Crystal, Symmetry, System, Theory, Remark, Result
"Si(100)-(2×1), with one F on each dimer atom", -, "etch step (*Si)2(*SiF)Si• + Cl2(g) → (*Si)2(*SiF)SiCl + Cl(g) (the dangling bond taking Cl from Cl2), 1.18 nm² cell", r²SCAN+rVV10, not checked against measurements; without the halogen atom's spin-orbit coupling, E_ads before reaction (negative = bound) -0.30 eV
bare Co(0001), -, "reaction MoCl5 → MoCl5* (between the inhibitors) at a full inhibitor layer of acetic acid (bound by AcOH → C2H3O2* + ½ H2; 6.8 per nm²), less one molecule per cell,, 1.47 nm² cell, gas at 10 Pa", transition-state theory on rev-vdW-DF2//r²SCAN+rVV10, "not checked against measurements; from a constrained structure, not a true saddle; the adsorbed precursor is ionized, so this holds only at about one per cell; the inhibitors move aside, over an unknown barrier; the top may be a constrained point on the way into the layer; with estimated vibrations", "Arrhenius activation energy at 400 °C, relative to the adsorbed state 0.27 eV; log10[k(400 °C)/s⁻¹] for the adsorbed precursor state reacting 10.2; log10(r_fwd / s⁻¹) per site at 400 °C, reverse reaction neglected 4.1"
Nb3Cl7, "Cmce, #64", -, optB88-vdW//rev-vdW-DF2, not checked against measurements, "ΔHf(298 K) from Nb(s) and Cl2(g, 1 bar), harmonic approximation -1.506 eV atom⁻¹"
bare α-Al2O3(0001), -, "ordered monolayer of the amine C6H7N (R-NH2 → RNH2*, R = phenyl), 3.41 molecules per nm², 2 per cell", rev-vdW-DF2, this kind of calculation missed its lab check; such tilts were far too large, "average cant angle of the tails, measured from the surface normal 50 °"
a-InGaZnO (In:Ga:Zn = 10:1:1), -, "O atom (neighbours In at 2.10 Å (which has 5 O), In at 2.18 Å (5 O), In at 2.18 Å (5 O), In at 2.52 Å (6 O)), defect-free quenched configuration #3, spectral broadening 1 eV, measured ZnO peak used as the energy calibration standard", r²SCAN with a full core hole, such values missed their lab check; a learned potential made the glass, leading-edge position of the O K-edge XAS at σ_abs = 0.25 Mb 531.54 eV; center of gravity of the O K-edge absorption from 528 to 548 eV 538.36 eV; 1st peak energy in O K-XANES (of 4 peaks) 533.2 eV; O K-edge photoabsorption peak location (no. 2 of 4) 535.9 eV; O K-edge absorption peak energy (3rd of 4 peaks) 537.4 eV; O K-edge NEXAFS peak position (4th of 4) 544.6 eV
OsLa3, "Pnma, #62", "after r2SCAN structural relaxation, unit cell with c < a < b", PBEsol + Boltzmann transport with a constant mean free path, the same calculation in r2SCAN missed its lab check, ordinary low-field Hall coefficient RH for B ∥ a at 295 K (negative for electrons) -7.17 ×10⁻¹⁰ m³/C; ordinary Hall coefficient for B ∥ b and ωcτ ≪ 1 at 295 K (RH < 0 for electrons) -5.28 ×10⁻¹⁰ m³/C; ordinary Hall resistivity per unit field ρH/B at 295 K for weak B along c (negative for electron-like conduction) -5.70 ×10⁻¹⁰ m³/C; direction-averaged ordinary low-field Hall coefficient RH at 295 K (negative for electrons) -6.05 ×10⁻¹⁰ m³/C
Ni2SrGe, "P6_3/mmc, #194", crystal structure from r2SCAN, DFT (r2SCAN), -, "ρ₀λ product along a (constant mean free path approximation) 7.46 ×10⁻¹⁶ Ω m²; resistivity–mean free path product for transport along c, constant-λ approximation 94.3 ×10⁻¹⁶ Ω m²; ratio λ/⟨σ⟩ of mean free path to direction-averaged conductivity (constant λ) 10.8 ×10⁻¹⁶ Ω m²"
sinoite (disilicon dinitride oxide), -, "(Al_Si + V_N) complex, charge -1, spin 1/2, about C1 symmetry, nucleus: N with 3 Si at 1.70 to 1.74 Å, 1.74 Å from the atom with the most spin", hybrid DFT (HSE06), -, smallest-magnitude principal value of the ¹⁴N hyperfine tensor 24.1 MHz; ¹⁴N A-tensor eigenvalue of intermediate magnitude 24.6 MHz; largest-magnitude principal value of the ¹⁴N hyperfine tensor 30.9 MHz; core polarisation term of the ¹⁴N isotropic HFCC -1.45 MHz
gallium nitride (GaN), "P6_3mc, #186", (11-20) IDB*, LDA on r²SCAN geometries, not checked against measurements, fault energy per unit area 408 mJ/m²
gas-phase dissociative ionization e⁻ + Mo(iPr)F5 → MoF5 + iPr⁺ + 2 e⁻, -, -, r²SCAN-D4//ωB97X-D3(BJ), not checked against measurements, thermochemical threshold at 0 K 8.64 eV
gaseous trimethoxy(phenyl)silane (SiPh(OMe)3), -, "C atom (bonded to H and 2 C; C-C 1.39 to 1.40 Å; one of 2 alike), isolated molecule", r²SCAN+rVV10, -, bonded C–H distance 1.08 Å
Ni(tmeda) adsorbed on Si-terminated NiSi2(111), -, tmeda: tetramethylethylenediamine, rev-vdW-DF2, -, "d_min(Ni–Si), adsorbate Ni to surface Si 2.26 Å; shortest bond from adsorbate Ni to surface Ni 2.62 Å; d_min(N–Si), adsorbate N to surface Si 2.33 Å; Ni–N bond distance in the adsorbate 2.13 Å; largest C-N bond length inside the adsorbate 1.50 Å; d(C–C) in the adsorbate 1.53 Å"
individual F atom on the (111) surface of Ag, -, -, r²SCAN+rVV10, -, shortest interatomic distance to Ag at the top of the lowest hopping barrier 2.22 Å; vertical distance above the clean surface's outermost atom at the saddle of the minimum-barrier hop 1.60 Å; q_Bader at the saddle point of the easiest hop -0.72 e; adatom spin moment magnitude (Hirshfeld) at the lowest-barrier hopping saddle point 0.00 μB
polar orthorhombic (Pca21) HfO2 with Ca on 3.12% of the cation sites and compensating vacancies on 1.56% of the O sites, -, "stress-free, one quasi-random Hf31CaO63 cell, single domain, axis 1 the long one and 3 along the polarization as counted from fluorite", DFT (PBEsol), not checked against measurements, elastic constant C11 376 GPa; elastic constant C22 382 GPa; elastic constant C33 380 GPa; elastic constant C23 128 GPa; elastic constant C13 118 GPa; elastic constant C12 149 GPa
clean Mo(110) surface, -, "surface Mo atom (bonded to 10 Mo, and to O of the adsorbate; level with the adsorbate-free surface's top heavy atom; one of 2 alike) beside intact adsorbed AlMe2(OiPr), 0.89 nm⁻² coverage", RPBE ΔSCF on r²SCAN+rVV10 geometries, "its lab check passed, but had no case like this; at best metastable, as a reacted form is lower", "Mo 3d5/2 core-level binding energy (CLBE, Fermi-level reference, aligned to one measured peak) 227.80 eV; binding energy offset of the molybdenum 3d5/2 photoemission peak from the substrate's own peak -0.09 eV"
single gas-phase pair of neutral Pd and Os atoms, -, "lowest-energy state found, classical scattering from the repulsive branch, Os incident on Pd at rest, as a function of laboratory energy", scalar-relativistic r²SCAN, not checked against measurements, nuclear stopping cross-section Sn(E) at E = 279 eV 637 eV Å²; nuclear stopping cross-section Sn(E) at E = 836 eV 1290 eV Å²; nuclear stopping cross-section Sn(E) at E = 2788 eV 2570 eV Å²; nuclear stopping cross-section Sn(E) at E = 8363 eV 4390 eV Å²